Si(100)-(2×1), with one H on each dimer atom, reaction Si-H* + SiH3(NMe2) → Si-SiH3* + HNMe2 (ligand exchange on a hydrogen-ended surface), 1.18 nm² cell | r2SCAN+rVV10 (remark: not checked against measurements) | E_act (adsorbed reactants → TS) 0.91 eV | ΔE‡ relative to separated reactants 0.54 eV | activation barrier for the reverse reaction, starting from the adsorbed products 0.73 eV | overall energy barrier including desorption (largest rise from any state to a subsequent one) 0.91 eV
Ru(0001) surface, no adsorbates or surface termination groups, reaction Ru(EtCp)2 → Ru(EtCp)* + EtCp* (dissociative adsorption), 1.01 nm² cell | rev-vdW-DF2//r2SCAN+rVV10 (remark: r2SCAN+rVV10 missed its lab check on barriers; a higher saddle may lie on the way; crowded by its periodic images; the saddle covers only a later part of the step) | barrier height with respect to an intermediate 0.41 eV | apparent activation energy (TS relative to the separated reactants) -1.70 eV | energetic span δE, max(Ej − Ei) with state j after state i 0.41 eV